Within DFT (PBEsol), Fe4Ni3Mn (Pmmm) (remark: doubtful) is found to have a net magnetic moment of 0.99 μB/atom.
Within DFT (r2SCAN), Fe₄CoPdAu₂ (I4/mmm, #139) is found to have a net magnetic moment of 1.75 μB/atom.